DFT results

DD-PBE0 on HSE06 geometries gives a defect pair of a B substitutional and a S substitutional (BSi–SSi) in c-Si (charge 0, spin 1/2, about C3v symmetry, nucleus: Si with 4 Si at 2.35 to 2.38 Å, 3.79 Å from the atom with the most spin, mean of 6 alike) (remark: probably depends on the cell's size; the isotropic part lacks core polarization) a ²⁹Si isotropic hyperfine coupling constant of -7.87 MHz and a b(²⁹Si) (A∥ = a + 2b) of -0.90 MHz.
DFT-PBEsol gives Mo-site Mn in the (112)[1-10] symmetric tilt GB of MoSi2 (C11b) (solute coverage 1.22 atoms/nm²) (remark: not checked against measurements) a ΔE_seg, most stable site, referenced to the like site in bulk MoSi2 (negative for binding) of -0.25 eV.
DFT (r2SCAN) predicts that an interstitial Ge atom (Ge(i)) in α-Al2O3 (in the lowest-energy configuration along its migration path) (remark: not checked against measurements) has a defect relaxation volume for q = 0 of 30.8 Å³.
r²SCAN+rVV10 gives a t-ZrO2 (101) slab in vacuum (P42/nmc, 5 cation layers) (orientation referred to a 3.6 Å × 3.6 Å × 5.2 Å cell, in-plane strain εxx = εyy = -3%, uncovered faces) (remark: not checked against measurements) a longitudinal in-plane stress along the cell's 6.97 Å side in an equally strained bulk crystal (tension taken as positive) of -1.73 GPa, an in-plane stress σ orthogonal to the 6.97 Å cell vector (bulk reference at the same strain, + tensile, − compressive) of 3.52 GPa, an absolute off-diagonal in-plane stress σxy of the equally strained bulk crystal (x ∥ 6.97 Å lattice vector) of 0.01 GPa, a longitudinal surface stress along the 6.97 Å edge of the surface cell (negative if compressive) of 0.21 N/m, an in-plane surface stress normal to the 6.97 Å lattice vector (positive = tensile) of -2.35 N/m and a shear surface stress along the 6.97 Å cell edge (absolute value) of 0.01 N/m.